Relaxed structures from a DFT study of these cases:
- an O vacancy with added H near the interface of orthorhombic Hf0.5Zr0.5O2(100) on amorphous SiO2
- an O vacancy near the interface of orthorhombic Hf0.5Zr0.5O2(100) on amorphous SiO2

They can include metastable forms and reference structures, such as a clean host or a free molecule. Learned potentials proposed many of the starting structures, and made any amorphous part.

A periodic cell (HHf25O173Si37Zr25, charge +1), relaxed in r2SCAN:
261
Lattice="11.3069 0 0 0.0483 11.343 0 0 0 25.8547" pbc="T T T"
O 9.689 7.99 0.003
O 11.191 10.269 0.025
O 2.869 6.024 0.082
O 6.718 1.087 0.183
O 4.955 7.667 0.231
O 9.302 1.901 0.299
O 0.374 6.805 0.258
O 7.277 8.854 0.27
O 2.442 10.937 0.336
O 4.854 4.117 0.399
Zr 2.411 1.85 0.935
Hf 1.108 5.005 0.946
Zr 9.115 4.138 0.951
Hf 3.562 9.326 1.05
Zr 11.292 8.604 1.19
Zr 4.627 5.854 1.271
Zr 6.83 10.704 1.282
Hf 10.462 0.613 1.438
Hf 5.895 2.791 1.369
Hf 8.226 7.396 1.398
O 8.795 10.753 1.747
O 4.236 1.597 1.769
O 10.924 3.711 1.823
O 6.586 6.189 1.845
O 1.874 8.451 1.846
O 7.68 3.326 2.433
O 2.022 3.405 2.439
O 5.307 10.088 2.397
O 0.933 1.092 2.453
O 3.159 5.585 2.609
O 8.889 5.615 2.583
O 9.902 7.934 2.557
O 4.16 7.914 2.657
O 11.035 10.239 2.688
O 6.468 1.031 2.757
O 0.681 6.158 2.909
O 5.271 4.043 3.005
O 7.478 8.678 2.971
O 3 10.727 3.02
O 9.786 1.631 3.11
Zr 4.584 0.514 3.625
Zr 0.254 2.858 3.616
Zr 2.419 7.341 3.61
Zr 7.051 5.121 3.651
Zr 9.263 9.702 3.726
Hf 7.943 1.82 4.024
Hf 3.415 4.088 4.006
Hf 10.298 6.31 4.017
Hf 5.644 8.595 3.964
Hf 1.251 10.89 3.986
O 3.487 1.997 4.462
O 10.331 4.249 4.517
O 5.813 6.535 4.467
O 1.238 8.799 4.491
O 8.085 11.106 4.528
O 0.504 1.289 5.046
O 5.059 10.344 5.033
O 7.289 3.562 5.063
O 2.75 5.82 5.102
O 9.567 8.097 5.063
O 1.672 3.563 5.24
O 8.464 5.836 5.225
O 6.173 1.302 5.344
O 3.938 8.089 5.271
O 10.713 10.388 5.283
O 4.673 4.256 5.717
O 0.184 6.527 5.717
O 6.956 8.814 5.683
O 2.471 11.088 5.725
O 9.164 2.018 5.767
Zr 2.3 1.809 6.297
Zr 9.102 4.087 6.304
Zr 4.569 6.347 6.285
Zr 0.072 8.636 6.281
Zr 6.847 10.896 6.298
Hf 10.365 0.637 6.625
Hf 8.117 7.431 6.598
Hf 3.645 9.682 6.625
Hf 5.848 2.884 6.668
Hf 1.356 5.139 6.661
O 6.425 6.234 7.115
O 1.923 8.552 7.133
O 4.123 1.746 7.208
O 10.945 3.976 7.179
O 8.681 10.836 7.177
O 0.824 1.138 7.644
O 7.617 3.437 7.726
O 3.135 5.662 7.694
O 9.887 7.962 7.658
O 5.395 10.24 7.673
O 8.778 5.694 7.859
O 4.273 7.986 7.888
O 11.039 10.225 7.852
O 6.514 1.164 7.986
O 1.983 3.4 7.964
O 7.509 8.564 8.345
O 9.763 1.753 8.441
O 5.229 3.959 8.435
O 0.744 6.275 8.353
O 3.048 10.816 8.401
Zr 6.938 5.226 8.923
Zr 2.497 7.436 8.89
Zr 9.21 9.751 8.904
Zr 4.733 0.64 8.983
Zr 0.169 2.892 8.975
Hf 10.203 6.44 9.196
Hf 1.204 10.854 9.181
Hf 7.922 1.923 9.35
Hf 5.702 8.706 9.307
Hf 3.418 4.041 9.365
O 5.685 6.613 9.7
O 1.218 8.791 9.673
O 10.314 4.372 9.841
O 3.503 1.959 10.04
O 8.228 11.265 9.951
O 0.588 1.231 10.206
O 2.727 5.827 10.27
O 9.608 8.172 10.272
O 5.149 10.459 10.278
O 7.298 3.703 10.415
O 8.412 5.991 10.428
O 10.695 10.405 10.397
O 6.173 1.459 10.636
O 3.88 8.212 10.591
O 1.599 3.551 10.669
O 11.331 6.572 11.029
O 7.02 8.934 10.978
O 4.66 4.3 11.066
O 9.154 2.2 11.159
O 2.233 10.847 11.17
Zr 9.037 4.279 11.504
Zr 4.465 6.404 11.47
Zr 0.15 8.69 11.462
Zr 2.159 1.571 11.582
Hf 10.039 0.448 11.727
Zr 6.766 10.958 11.681
Hf 1.222 5.267 11.86
Hf 8.263 7.568 11.879
Hf 5.899 3.026 12.097
O 6.405 6.39 12.175
Hf 3.37 9.517 12.315
O 1.822 8.263 12.375
O 10.862 4.001 12.531
O 8.502 11.087 12.594
O 0.209 1.507 12.803
O 2.998 5.795 12.848
O 3.475 0.952 13.003
O 8.784 5.802 13.03
O 9.956 8.161 12.957
O 11.028 10.327 12.982
O 6.098 1.249 13.149
O 5.192 10.36 13.096
O 7.442 3.793 13.216
O 4.623 7.732 13.219
O 1.894 3.256 13.326
Si 0.256 2.943 13.533
O 4.541 3.393 13.585
Si 6.119 7.242 13.595
O 7.316 8.281 13.582
Si 4.816 0.469 13.795
O 0.796 5.819 13.82
Si 7.787 5.126 14.141
Si 10.385 9.293 14.054
Si 2.286 6.074 14.34
O 2.794 9.849 14.252
Si 3.184 3.473 14.41
O 6.487 6.01 14.637
H 11.099 2.984 14.914
O 0.346 8.852 14.995
O 2.91 4.85 15.204
O 2.553 7.385 15.219
Si 1.981 8.887 15.218
O 9.228 9.601 15.152
O 4.792 0.603 15.429
O 2.908 2.315 15.515
O 8.651 4.851 15.485
O 0.431 0.099 15.978
O 9.428 7.249 16.338
Si 4.158 1.774 16.377
O 5.165 3.057 16.525
Si 9.141 8.828 16.58
Si 9.397 5.668 16.671
O 9.716 1.402 16.832
O 1.899 9.396 16.819
O 10.829 4.927 16.927
Si 11.302 1.233 17.034
Si 0.505 10.15 17.023
O 0.709 2.621 17.343
O 7.61 2.961 17.34
O 7.74 9.089 17.381
O 10.423 9.441 17.43
Si 6.133 3.487 17.74
O 3.705 1.373 17.896
Si 8.794 2.112 17.974
Si 11.168 3.835 18.075
O 6.196 5.065 18.105
O 8.732 5.495 18.124
O 0.434 0.116 18.313
O 9.876 3.065 18.736
O 8.178 0.925 18.851
Si 7.058 8.839 18.864
Si 7.404 5.734 18.99
O 5.642 2.68 19.05
O 7.331 7.308 19.23
O 5.462 9.004 19.195
O 0.739 4.424 19.255
Si 4.306 1.826 19.36
O 1.369 6.959 19.631
O 0.876 9.519 19.736
O 7.797 9.854 19.877
Si 0.296 10.984 19.954
Si 8.487 11.281 20.095
O 4.735 0.504 20.157
Si 1.227 5.5 20.331
O 10.06 11.026 20.261
O 3.343 2.663 20.379
O 7.529 5.016 20.42
Si 1.605 8.299 20.506
O 3.164 8.686 20.561
Si 4.773 8.762 20.669
O 2.676 5.113 20.887
O 1.008 0.513 21.045
O 5.123 4.36 21.189
O 7.934 0.689 21.395
Si 3.606 3.921 21.417
O 5.329 7.418 21.373
O 0.213 5.617 21.588
Si 4.698 0.137 21.742
Si 6.631 4.574 21.691
O 5.164 9.93 21.728
O 0.848 8.118 21.933
O 7.259 3.185 22.201
O 3.233 0.335 22.33
Si 1.684 0.674 22.527
Si 7.215 1.607 22.482
O 5.693 1.081 22.597
Si 0.414 6.75 22.748
O 6.569 5.705 22.852
Si 5.556 6.976 22.922
O 3.391 3.698 23.011
O 1.42 2.164 23.09
O 4.157 6.663 23.649
O 1.167 10.965 23.632
O 1.657 6.412 23.697
O 10.391 6.793 23.652
O 8.077 1.387 23.828
O 6.253 8.177 23.777
Si 2.514 2.875 24.112
Si 2.865 6.997 24.614
O 3.296 1.738 24.931
O 2.727 8.524 25.118
Si 1.123 11.116 25.237
Si 7.918 1.92 25.319
Si 10.2 6.457 25.252
Si 5.906 8.682 25.258
O 1.868 3.607 25.461
O 10.695 4.818 25.517
O 7.428 3.425 25.649
O 5.234 10.115 25.613
O 0.577 1.239 25.768
O 8.645 5.908 25.805

A periodic cell (HHf25O173Si37Zr25, charge +1), relaxed in r2SCAN:
261
Lattice="11.3069 0 0 0.0483 11.343 0 0 0 25.8547" pbc="T T T"
O 11.168 10.278 0.023
O 6.722 1.07 0.129
O 2.856 6.008 0.136
O 4.926 7.664 0.23
O 9.294 1.875 0.264
O 0.334 6.77 0.285
O 7.252 8.843 0.263
O 4.87 4.122 0.394
O 2.43 10.92 0.359
Zr 2.412 1.84 0.944
Zr 9.103 4.109 0.923
Hf 1.079 4.969 0.923
Hf 3.537 9.294 1.035
Zr 11.285 8.6 1.156
Hf 5.906 2.777 1.334
Zr 4.625 5.845 1.278
Zr 6.819 10.705 1.252
Hf 10.454 0.611 1.417
Hf 8.227 7.39 1.378
O 8.784 10.739 1.733
O 4.246 1.598 1.771
O 10.909 3.684 1.816
O 6.581 6.197 1.843
O 1.846 8.444 1.875
O 0.922 1.089 2.446
O 7.675 3.327 2.411
O 5.316 10.089 2.396
O 2.017 3.412 2.462
O 9.907 7.927 2.534
O 8.889 5.609 2.578
O 6.479 1.03 2.731
O 3.203 5.585 2.665
O 4.146 7.924 2.658
O 11.029 10.231 2.671
O 0.693 6.129 2.93
O 5.278 4.023 3.007
O 7.481 8.657 2.971
O 3.001 10.734 3.018
O 9.774 1.628 3.097
Zr 4.586 0.516 3.6
Zr 0.253 2.857 3.606
Zr 7.043 5.126 3.633
Zr 2.41 7.325 3.61
Zr 9.254 9.699 3.697
Hf 5.64 8.597 3.945
Hf 7.94 1.827 3.998
Hf 3.422 4.082 4.027
Hf 10.298 6.306 4.001
Hf 1.243 10.884 3.957
O 3.487 1.989 4.462
O 10.335 4.251 4.517
O 5.808 6.538 4.469
O 1.24 8.794 4.503
O 8.086 11.116 4.513
O 0.498 1.281 5.002
O 9.57 8.095 5.045
O 5.053 10.346 5.02
O 7.289 3.571 5.057
O 2.737 5.818 5.143
O 8.457 5.844 5.217
O 6.165 1.314 5.336
O 1.687 3.549 5.299
O 3.937 8.092 5.274
O 10.701 10.385 5.256
O 9.156 2.043 5.749
O 4.688 4.273 5.727
O 0.171 6.516 5.738
O 6.954 8.829 5.67
O 2.468 11.089 5.713
Zr 2.303 1.781 6.288
Zr 9.105 4.108 6.289
Zr 4.568 6.357 6.282
Zr 0.069 8.631 6.258
Zr 6.838 10.899 6.266
Hf 10.348 0.646 6.56
Hf 5.872 2.901 6.649
Hf 8.117 7.446 6.579
Hf 3.649 9.686 6.609
Hf 1.348 5.136 6.699
O 6.423 6.263 7.121
O 4.12 1.815 7.218
O 10.937 3.976 7.184
O 1.915 8.605 7.161
O 8.655 10.87 7.158
O 0.787 1.15 7.553
O 9.868 7.995 7.647
O 7.621 3.468 7.733
O 3.147 5.668 7.736
O 5.389 10.271 7.657
O 8.78 5.727 7.845
O 11.002 10.238 7.799
O 4.259 8.009 7.894
O 6.527 1.202 7.993
O 1.929 3.45 8.137
O 7.495 8.605 8.336
O 9.745 1.752 8.43
O 5.244 3.993 8.443
O 0.744 6.308 8.368
O 3.062 10.887 8.379
Zr 6.965 5.266 8.925
Zr 2.498 7.436 8.913
Zr 9.181 9.809 8.876
Zr 4.757 0.68 8.955
Zr 0.083 2.89 8.995
Hf 1.19 10.824 9.052
Hf 10.194 6.496 9.182
Hf 5.69 8.729 9.305
Hf 7.916 1.984 9.375
Hf 3.492 4.072 9.366
O 1.171 8.786 9.635
O 5.682 6.621 9.704
O 10.274 4.427 9.815
O 0.787 1.215 10.036
O 8.266 11.332 10
O 3.532 2.022 10.058
O 5.156 10.507 10.244
O 2.703 5.81 10.345
O 9.584 8.278 10.252
O 7.319 3.75 10.438
O 8.397 6.069 10.415
O 10.714 10.5 10.353
O 3.89 8.192 10.597
O 6.192 1.505 10.668
O 11.187 6.666 11.036
O 6.995 8.989 10.964
O 9.269 2.29 11.135
O 1.338 3.517 11.07
O 4.68 4.316 11.1
O 2.248 10.66 11.204
Zr 0.104 8.787 11.419
Zr 2.295 1.286 11.514
Zr 9.042 4.387 11.521
Zr 4.49 6.386 11.497
Hf 9.981 0.474 11.715
Zr 6.733 10.994 11.69
Hf 8.256 7.642 11.867
Hf 1.262 5.785 12.098
Hf 5.911 3.069 12.198
O 6.402 6.455 12.189
O 1.776 7.99 12.234
Hf 3.38 9.357 12.425
O 0.335 1.571 12.544
Si 0.616 3.145 12.542
O 10.817 4.269 12.648
O 8.466 11.153 12.617
O 9.924 8.264 12.899
O 3.145 5.881 13.047
O 8.762 5.906 13.032
O 11.023 10.392 12.975
O 3.484 0.998 13.068
O 5.135 10.393 13.089
O 6.097 1.262 13.184
O 4.648 7.816 13.24
O 7.471 3.872 13.257
O 1.916 3.424 13.451
Si 6.145 7.309 13.614
O 7.309 8.377 13.558
O 4.57 3.439 13.653
Si 4.82 0.489 13.852
O 0.916 6.031 14.026
Si 10.382 9.331 14.061
Si 7.83 5.211 14.192
O 2.651 9.791 14.202
Si 3.196 3.528 14.486
Si 2.43 6.156 14.564
H 11.197 2.407 14.673
O 6.507 6.091 14.655
O 0.325 8.713 14.867
O 9.227 9.655 15.14
Si 1.867 8.934 15.323
O 3.015 4.887 15.362
O 2.638 7.499 15.419
O 4.801 0.609 15.475
O 2.937 2.321 15.528
O 8.706 4.996 15.52
O 0.331 0.267 15.946
Si 11.13 1.804 15.99
Si 4.159 1.792 16.433
O 9.557 1.75 16.397
O 9.473 7.384 16.448
O 5.151 3.081 16.599
Si 9.181 8.975 16.633
Si 9.432 5.798 16.752
O 1.746 9.613 16.799
O 10.864 5.095 17.017
O 0.632 2.732 17.054
Si 0.475 10.557 17.189
O 7.572 3.025 17.437
O 7.744 9.176 17.398
O 10.405 9.702 17.425
Si 8.858 2.154 17.797
Si 6.106 3.519 17.835
O 3.695 1.37 17.931
Si 11.214 3.834 17.997
O 8.689 5.55 18.149
O 6.147 5.102 18.206
O 0.624 0.133 18.512
O 8.427 0.822 18.588
O 9.914 3.07 18.624
Si 7.08 8.918 18.886
Si 7.384 5.799 19.038
O 5.612 2.674 19.121
O 0.817 4.316 19.222
O 5.473 9.044 19.199
O 7.347 7.382 19.264
Si 4.275 1.809 19.402
O 1.334 6.888 19.642
O 0.713 9.404 19.929
O 7.798 9.967 19.884
Si 8.532 0.029 19.988
Si 0.335 10.955 20.011
O 4.687 0.472 20.179
Si 1.221 5.415 20.312
O 3.332 2.643 20.44
O 10.099 11.093 20.382
O 7.522 5.093 20.479
Si 1.587 8.22 20.533
O 3.139 8.668 20.482
Si 4.741 8.76 20.639
O 2.672 5.098 20.924
O 1.101 0.437 21.115
O 7.939 0.966 21.142
O 5.119 4.373 21.213
Si 3.61 3.914 21.445
O 5.276 7.407 21.358
O 0.208 5.497 21.587
Si 6.616 4.621 21.729
O 5.123 9.894 21.74
Si 4.719 0.116 21.761
O 0.991 7.952 22.025
O 7.239 3.257 22.3
Si 7.259 1.658 22.4
O 3.31 0.364 22.456
Si 1.739 0.64 22.568
O 5.781 1.032 22.562
Si 0.436 6.605 22.762
O 6.518 5.742 22.898
Si 5.495 7 22.911
O 3.412 3.693 23.049
O 1.445 2.127 23.145
O 4.096 6.691 23.65
O 10.39 6.725 23.639
O 1.208 10.922 23.661
O 8.122 1.367 23.753
O 1.611 6.23 23.8
O 6.199 8.202 23.764
Si 2.54 2.856 24.13
Si 2.811 6.945 24.635
O 3.334 1.746 24.981
Si 7.926 1.895 25.245
Si 10.183 6.431 25.234
O 2.639 8.472 25.151
Si 1.122 11.105 25.246
Si 5.876 8.678 25.252
O 1.873 3.583 25.483
O 10.679 4.782 25.504
O 7.434 3.398 25.611
O 5.201 10.107 25.62
O 0.583 1.232 25.773
O 8.636 5.89 25.804
O 9.676 7.978 25.824

A periodic cell (HHf25O173Si37Zr25, net moment 1 μB), relaxed in r2SCAN:
261
Lattice="11.3069 0 0 0.0483 11.343 0 0 0 25.8547" pbc="T T T"
O 11.188 10.272 0.025
O 6.736 1.052 0.136
O 2.876 5.997 0.21
O 4.936 7.636 0.227
O 7.255 8.83 0.239
O 9.307 1.869 0.266
O 0.327 6.769 0.339
O 4.882 4.111 0.401
O 2.45 10.909 0.379
Zr 9.106 4.113 0.945
Hf 1.083 4.959 0.947
Zr 2.425 1.843 0.957
Hf 3.548 9.275 1.054
Zr 11.29 8.61 1.186
Zr 4.651 5.824 1.319
Zr 6.83 10.686 1.269
Hf 10.464 0.613 1.437
Hf 5.917 2.769 1.352
Hf 8.229 7.4 1.398
O 8.798 10.734 1.732
O 4.255 1.592 1.776
O 10.91 3.673 1.827
O 6.601 6.197 1.856
O 1.852 8.443 1.887
O 7.689 3.319 2.425
O 2.028 3.418 2.439
O 5.315 10.089 2.406
O 0.937 1.093 2.469
O 8.899 5.609 2.581
O 9.91 7.929 2.557
O 6.488 1.022 2.734
O 3.225 5.591 2.7
O 4.155 7.923 2.659
O 11.037 10.239 2.687
O 0.705 6.114 2.945
O 5.29 4.028 2.999
O 7.479 8.68 2.958
O 3.007 10.729 3.048
O 9.783 1.614 3.111
Zr 4.598 0.513 3.623
Zr 0.262 2.857 3.625
Zr 2.419 7.332 3.63
Zr 7.061 5.119 3.655
Zr 9.267 9.703 3.725
Hf 7.947 1.815 4.022
Hf 3.429 4.081 4.038
Hf 10.306 6.304 4.017
Hf 5.644 8.598 3.965
Hf 1.253 10.889 3.994
O 3.487 1.986 4.465
O 10.326 4.239 4.515
O 5.818 6.537 4.463
O 1.234 8.799 4.503
O 8.079 11.102 4.521
O 5.056 10.345 5.041
O 0.501 1.292 5.054
O 7.293 3.56 5.062
O 2.744 5.822 5.145
O 9.566 8.099 5.058
O 1.676 3.563 5.241
O 8.468 5.835 5.221
O 6.172 1.302 5.331
O 3.938 8.092 5.266
O 10.708 10.393 5.282
O 4.684 4.26 5.721
O 0.173 6.526 5.727
O 6.955 8.818 5.675
O 2.456 11.087 5.74
O 9.16 2.015 5.766
Zr 2.3 1.81 6.304
Zr 9.105 4.089 6.305
Zr 4.569 6.357 6.293
Zr 0.069 8.642 6.284
Zr 6.846 10.899 6.298
Hf 10.366 0.641 6.63
Hf 8.12 7.436 6.595
Hf 3.643 9.688 6.626
Hf 5.858 2.882 6.671
Hf 1.361 5.146 6.672
O 6.429 6.236 7.106
O 1.925 8.552 7.128
O 4.126 1.747 7.2
O 10.947 3.975 7.172
O 8.68 10.84 7.164
O 0.825 1.147 7.653
O 7.623 3.441 7.724
O 3.146 5.666 7.711
O 9.885 7.97 7.651
O 5.394 10.25 7.677
O 8.781 5.701 7.847
O 4.277 7.992 7.872
O 11.037 10.237 7.852
O 6.513 1.176 7.977
O 1.986 3.407 7.953
O 7.507 8.572 8.33
O 9.761 1.756 8.438
O 5.235 3.96 8.428
O 0.747 6.282 8.354
O 3.045 10.82 8.401
Zr 6.942 5.235 8.919
Zr 2.498 7.458 8.893
Zr 9.202 9.766 8.906
Zr 4.731 0.654 8.988
Zr 0.169 2.905 8.975
Hf 10.202 6.453 9.19
Hf 1.2 10.871 9.189
Hf 5.699 8.725 9.301
Hf 7.923 1.933 9.354
Hf 3.42 4.059 9.357
O 5.692 6.626 9.684
O 1.201 8.809 9.657
O 10.302 4.381 9.82
O 8.193 11.27 9.919
O 3.494 1.974 10.018
O 0.571 1.25 10.217
O 2.726 5.847 10.264
O 9.606 8.186 10.251
O 5.133 10.476 10.286
O 7.3 3.719 10.413
O 8.41 6.006 10.411
O 10.684 10.426 10.401
O 3.887 8.225 10.547
O 6.165 1.48 10.632
O 1.598 3.573 10.639
O 11.312 6.584 11.025
O 7.014 8.959 10.957
O 4.662 4.316 11.052
O 9.154 2.212 11.156
O 2.231 10.876 11.161
Zr 9.04 4.301 11.5
Zr 4.465 6.427 11.455
Zr 0.145 8.704 11.465
Zr 2.16 1.602 11.578
Hf 10.071 0.475 11.747
Zr 6.764 10.982 11.682
Hf 1.235 5.295 11.846
Hf 8.255 7.593 11.859
Hf 5.908 3.059 12.104
O 6.401 6.41 12.162
O 1.849 8.252 12.291
Hf 3.376 9.543 12.303
O 10.872 4.028 12.495
O 8.507 11.113 12.568
O 0.225 1.546 12.819
O 3.021 5.808 12.834
O 9.903 8.236 12.918
O 3.498 1.007 12.976
O 8.788 5.838 13.005
O 11.043 10.358 12.984
O 6.118 1.284 13.144
O 5.191 10.405 13.107
O 7.455 3.833 13.217
O 4.628 7.776 13.179
O 1.91 3.307 13.273
Si 0.271 2.997 13.527
O 4.553 3.429 13.582
Si 6.117 7.274 13.578
O 7.306 8.32 13.557
Si 4.824 0.523 13.795
O 0.811 5.843 13.791
Si 7.805 5.173 14.139
Si 10.388 9.317 14.056
O 2.736 9.876 14.177
Si 2.299 6.101 14.322
Si 3.181 3.504 14.388
O 6.489 6.048 14.622
O 0.352 8.71 14.838
H 11.135 3.096 14.902
O 2.903 4.874 15.19
O 2.606 7.422 15.157
Si 1.936 8.895 15.159
O 9.287 9.689 15.187
O 4.796 0.697 15.422
O 2.855 2.326 15.452
O 8.688 4.947 15.469
O 0.404 0.158 16.156
O 9.449 7.356 16.324
Si 4.091 1.843 16.366
O 9.507 1.752 16.383
O 4.99 3.206 16.54
Si 9.245 8.935 16.638
Si 9.389 5.788 16.673
O 1.902 9.398 16.715
Si 10.992 1.35 16.996
O 10.828 5.101 16.972
O 0.579 2.708 17.198
O 7.439 3.131 17.23
Si 0.662 10.272 17.246
O 7.826 9.165 17.437
O 10.543 9.487 17.473
Si 8.672 2.242 17.709
Si 6 3.635 17.729
O 3.669 1.401 17.873
Si 11.099 3.885 18.014
O 6.086 5.207 18.145
O 8.63 5.625 18.076
O 8.105 0.998 18.568
O 9.719 3.179 18.553
O 1.097 10.993 18.641
Si 7.086 8.952 18.9
O 5.562 2.775 19.026
Si 7.341 5.85 18.995
O 5.464 9.064 19.177
Si 4.265 1.857 19.33
O 0.641 4.38 19.273
O 7.337 7.42 19.325
O 1.251 6.929 19.723
Si 8.468 0.142 19.892
O 7.769 10.052 19.871
O 10.092 11.278 19.967
O 4.744 0.544 20.114
Si 0.32 10.876 20.061
O 3.3 2.655 20.378
O 7.473 5.074 20.401
Si 1.148 5.438 20.355
O 3.048 8.783 20.384
O 0.419 9.318 20.406
Si 4.662 8.807 20.59
Si 1.551 8.219 20.667
O 2.62 5.083 20.887
O 0.951 0.469 21.17
O 8.037 0.989 21.181
O 5.075 4.378 21.179
O 5.125 7.445 21.342
Si 3.569 3.906 21.412
Si 4.705 0.172 21.694
Si 6.578 4.635 21.673
O 0.191 5.478 21.67
O 5.054 9.94 21.685
O 1.255 7.808 22.205
O 3.275 0.454 22.337
O 7.212 3.283 22.264
Si 7.269 1.684 22.392
O 5.792 1.041 22.512
Si 1.704 0.669 22.57
O 6.489 5.793 22.805
Si 0.501 6.526 22.875
Si 5.428 7.019 22.882
O 3.386 3.669 23.013
O 1.402 2.144 23.164
O 4.068 6.642 23.659
O 10.434 6.751 23.689
O 6.132 8.22 23.735
O 1.265 10.924 23.679
O 8.11 1.407 23.754
O 1.612 6.065 23.943
Si 2.526 2.857 24.133
Si 2.817 6.895 24.689
O 3.323 1.733 24.962
O 2.634 8.433 25.162
Si 5.867 8.666 25.249
Si 7.931 1.894 25.263
Si 10.191 6.438 25.278
Si 1.148 11.1 25.266
O 1.886 3.581 25.493
O 10.681 4.784 25.523
O 7.438 3.396 25.631
O 5.193 10.091 25.633
O 0.601 1.225 25.789
O 8.64 5.896 25.816
O 9.683 7.988 25.85
